Simulation summary

DFT-r2SCAN run on tetragonal Ba₂AlF₇ (P4₂/m) finished: electronic permittivity by r2SCAN = 2.09